DFT results

| Formula | System | Theory | Remark | Result |
|---|---|---|---|---|
| bare amorphous InGaZnO4 | surface In atom (bonded to 5 O; 3.6 Å below the adsorbate-free surface's top heavy atom) beside reacted (3-dimethylaminopropyl)dimethylindium (split into C6H15InN (on O) and CH3 (on In)), coverage 0.86 per nm² | r²SCAN ΔSCF on r²SCAN+rVV10 geometries | its lab check passed, but had no case like this; one small patch, and a learned potential made the glass; other products may be lower | In 3d5/2 relative binding energy (substrate line set to zero) 0.03 eV; initial-state contribution to the In 3d5/2 core-level shift relative to the substrate peak 0.09 eV; core-hole screening contribution to the In 3d5/2 BE shift relative to the substrate signal -0.06 eV |
| clean InP(110) surface | surface In atom (bonded to 3 P, and to Cl of the adsorbate; 0.3 Å below the adsorbate-free surface's top heavy atom) beside reacted HCl (split into Cl (on In) and H (on P)), coverage 0.68 per nm² | r²SCAN ΔSCF on r²SCAN+rVV10 geometries | its lab check passed, but had no case like this; other products may be lower | In 3d5/2 relative binding energy (substrate line set to zero) -0.33 eV; initial-state contribution to the In 3d5/2 core-level shift relative to the substrate peak -0.61 eV; core-hole screening contribution to the In 3d5/2 BE shift relative to the substrate signal 0.28 eV |
| fluorinated (111) surface of cubic bixbyite In2O3 with 3.4 bridging F atoms per nm² | surface In atom (bonded to 3 O and 3 F; 1.5 Å below the surface's top heavy atom) | r²SCAN ΔSCF on r²SCAN+rVV10 geometries | its lab check passed, but had no case like this | In 3d5/2 relative binding energy (substrate line set to zero) 0.95 eV; initial-state contribution to the In 3d5/2 core-level shift relative to the substrate peak 0.64 eV; core-hole screening contribution to the In 3d5/2 BE shift relative to the substrate signal 0.31 eV |
| F-terminated Si(100)-(2×1) (one F per dimer atom) | In atom (in C2H6In; bonded to 2 C, and to F of the surface) of reacted InMe3 (split into C2H6FIn (with F from the slab, with no bond to the surface) and CH3 (on Si)), coverage 0.85 per nm² | HSE06 ΔSCF on r²SCAN+rVV10 geometries | not checked against measurements; other products may be lower | binding-energy shift ΔE_B of the In 3d5/2 peak from In with 3 C neighbours in trimethylindium vapour 0.72 eV |
| gaseous indium trichloride (InCl3) | In atom (bonded to 3 Cl), isolated molecule | PBEsol ΔSCF on r²SCAN+rVV10 geometries | its lab check passed, but lacked some of these elements | binding-energy shift ΔE_B of the In 3d5/2 peak from In with 3 C neighbours in trimethylindium vapour 2.65 eV |
| Ru(0001) with one hcp-bound O atom per four top-layer Ru atoms (2×2 periodicity) | In atom (bonded to 3 Ru of the surface) of reacted InCl3 (split into In (on Ru) and 3 × Cl (on Ru)), coverage 0.99 per nm² | RPBE ΔSCF on r²SCAN+rVV10 geometries | not checked against measurements; other products may be lower | ΔBE(In 3d5/2) vs. In bonded to 3 Cl in gas-phase InCl3, after adding the work function Φ of the adsorbate-free surface -4.09 eV |
| silanol-terminated SiO2 (α-cristobalite, (101) face) with 4.9 single ≡Si–OH sites per nm² | In atom (bonded to 3 Cl, and to O of the surface) of intact adsorbed InCl3, coverage 0.61 per nm² | PBEsol ΔSCF on r²SCAN+rVV10 geometries | not checked against measurements | In 3d5/2 binding energy shift relative to In bonded to 3 Cl in gas-phase InCl3 -1.46 eV |
| fluorinated monoclinic HfO2(-111) with a surface F density of 18.3 × 10¹⁴ cm⁻² | In atom (in C2H6In; bonded to 2 C, and to 2 F of the surface) of reacted InMe3 (split into C2H6In (on F) and CH3 (on Hf)), coverage 0.76 per nm² | HSE06 ΔSCF on r²SCAN+rVV10 geometries | not checked against measurements; the surface is metastable, as it has a lower form; other products may be lower | binding-energy shift ΔE_B of the In 3d5/2 peak from In with 3 C neighbours in trimethylindium vapour 1.71 eV |
| hydroxylated (0001) surface of wurtzite ZnO with 5.6 bridging OH groups per nm² | In atom (in C2H6In; bonded to 2 C, and to 2 O of the surface) of the adsorbed product of the step O-H* + InMe3 → O-InMe2* + CH4, coverage 0.92 per nm² | HSE06 ΔSCF on r²SCAN+rVV10 geometries | not checked against measurements; the slab has an unscreened polarization field; the product may have lower forms | binding-energy shift ΔE_B of the In 3d5/2 peak from In with 3 C neighbours in trimethylindium vapour -3.14 eV |
| Ir(111) (clean surface) | In atom (in C2H6In; bonded to 2 C, and to 3 Ir of the surface) of the adsorbed product of the step InMe3 → InMe2* + Me*, coverage 0.98 per nm² | RPBE ΔSCF on r²SCAN+rVV10 geometries | not checked against measurements; the product may have lower forms | core-level In 3d5/2 binding-energy shift (relative to In bonded to 3 C in gaseous InMe3, after adding the adsorbate-free surface's work function) -1.60 eV |
| bare Ge(100), with buckled dimers (p(2×2)) | In atom (in C2H6In; bonded to 2 C, and to Ge of the surface) of reacted InMe3 (split into C2H6In (on Ge) and CH3 (on Ge)), coverage 0.78 per nm² | PBEsol ΔSCF on r²SCAN+rVV10 geometries | not checked against measurements; other products may be lower | binding-energy shift ΔE_B of the In 3d5/2 peak from In with 3 C neighbours in trimethylindium vapour -1.35 eV |
| bare (0001) face of beta-Si3N4 | In atom (bonded to 3 N of the surface) of reacted InMe3 (split into In (on N) and 3 × CH3 (on Si)), coverage 0.67 per nm² | PBEsol ΔSCF on r²SCAN+rVV10 geometries | not checked against measurements; the surface is metastable, as it has a lower form; other products may be lower | binding-energy shift ΔE_B of the In 3d5/2 peak from In with 3 C neighbours in trimethylindium vapour 0.43 eV |
| bare Mo(110) | In atom (bonded to 4 Mo of the surface) of reacted InCl3 (split into In (on Mo) and 3 × Cl (on Mo)), coverage 0.89 per nm² | RPBE ΔSCF on r²SCAN+rVV10 geometries | not checked against measurements; other products may be lower | ΔBE(In 3d5/2) vs. In bonded to 3 Cl in gas-phase InCl3, after adding the work function Φ of the adsorbate-free surface -5.30 eV |
| Cu(111) (clean surface) | In atom (bonded to 3 C, and to 3 Cu of the surface) of intact adsorbed InMe3, coverage 1.14 per nm² | r²SCAN ΔSCF on r²SCAN+rVV10 geometries | not checked against measurements; at best metastable, as a reacted form is lower | core-level In 3d5/2 binding-energy shift (relative to In bonded to 3 C in gaseous InMe3, after adding the adsorbate-free surface's work function) -2.61 eV; initial-state part of the In 3d5/2 shift (relative to In bonded to 3 C in gaseous InMe3, after adding the adsorbate-free surface's work function) 0.14 eV; final-state (screening) part of the In 3d5/2 shift (relative to In bonded to 3 C in gaseous InMe3, after adding the adsorbate-free surface's work function) -2.75 eV |
| gaseous chlorodimethylindium (InMe2Cl) | In atom (bonded to 2 C and Cl), isolated molecule | HSE06 ΔSCF on r²SCAN+rVV10 geometries | its lab check passed, but lacked some of these elements | binding-energy shift ΔE_B of the In 3d5/2 peak from In with 3 C neighbours in trimethylindium vapour 1.00 eV |
| gaseous (3-dimethylaminopropyl)dimethylindium (InMe2(dmp)) | In atom (bonded to 3 C and N), isolated molecule | PBEsol ΔSCF on r²SCAN+rVV10 geometries | its lab check passed, but lacked some of these elements | binding-energy shift ΔE_B of the In 3d5/2 peak from In with 3 C neighbours in trimethylindium vapour -1.35 eV |
| gaseous triethylindium (InEt3) | In atom (bonded to 3 C), isolated molecule | r²SCAN ΔSCF on r²SCAN+rVV10 geometries | its lab check passed, but lacked some of these elements | binding-energy shift ΔE_B of the In 3d5/2 peak from In with 3 C neighbours in trimethylindium vapour -0.36 eV; initial-state part of the In 3d5/2 shift (relative to In bonded to 3 C in gaseous InMe3) -0.13 eV; final-state (screening) part of the In 3d5/2 shift (relative to In bonded to 3 C in gaseous InMe3) -0.23 eV |
| clean Si-Co-Si trilayer-terminated CoSi2(111) | In atom (bonded to 3 Cl, and to Co and Si of the surface) of intact adsorbed InCl3, coverage 0.91 per nm² | r²SCAN ΔSCF on r²SCAN+rVV10 geometries | not checked against measurements; at best metastable, as a reacted form is lower | ΔBE(In 3d5/2) vs. In bonded to 3 Cl in gas-phase InCl3, after adding the work function Φ of the adsorbate-free surface -3.30 eV; initial-state In 3d5/2 CLS vs In bonded to 3 Cl in InCl3(g), after adding Φ of the adsorbate-free surface -0.51 eV; In 3d5/2 binding-energy shift due to final-state effects, relative to indium bonded to 3 chlorine atoms in gaseous InCl3, after adding the work function of the surface without adsorbates -2.79 eV |